Calculated properties

crystal	case	functional	remark	maximum backward pull on the departing fragment [eV/Å]	rise of the leaving fragment at the point of greatest force pulling it back [Å]
OH-bearing amorphous InGaZnO4 in reconstructed form, with HF added at 3.4 per nm²	recoil ejection of ZnF from the surface, one trajectory at a recoil energy of 8.927 eV, collective outward-normal kick to ZnF including bridging ligands, 3 Zn-O and 1 F-Zn surface bonds, Zn 1.29 Å below the highest atom, 1.16 nm² cell, 0 K, departing species defined as the kicked atoms and any ligands hanging on them, excluding any that split off	r2SCAN molecular dynamics	may be off, as the trajectory didn't conserve energy well; a learned potential made the glass	3.30	2.40
amorphous HfO2 slab, bare before 15.1 HF per nm² were added	recoil ejection of HfF3 from the surface, single-trajectory MD, 14.88 eV recoil of the whole HfF3 group along the outward surface normal, 3 Hf-F bonds to the surface, Hf 1.54 Å below the highest atom, 1.19 nm² cell, 0 K, departing fragment including ligands taken along by the kicked atoms and excluding any that broke off	r2SCAN molecular dynamics	may be off, as the trajectory didn't conserve energy well; a learned potential made the glass	4.11	1.92
F-doped ML MoS2, 2.9 nm⁻² of F on S sites	recoil ejection of MoF from the surface, collective outward surface-normal recoil of 11.29 eV on MoF with its co-shared ligands, 3 Mo-S, 2 Mo-F and 1 F-Mo substrate bonds, Mo 1.51 Å below the highest atom, 1.40 nm² cell, 0 K, one trajectory, ejecta = kicked atoms and ligands that came along, less those that separated	r2SCAN molecular dynamics	-	9.92	0.56